Simulation summary

Crystal  Space group  Case  Method  Remark  Result
trigonal Hf2TiN3  P-3m1, #164  -  PET-MAD-S 1.6 (machine-learned potential)  -  formation energy -1.93 eV/atom
trigonal GeSi4C4Sn  P3m1, #156  N substituting for C (site 1 of 4), 1 in every 12 substituted  r2SCAN meta-GGA  doubtful: it includes the strain energy of another functional's geometry  substitution energy 0.40 eV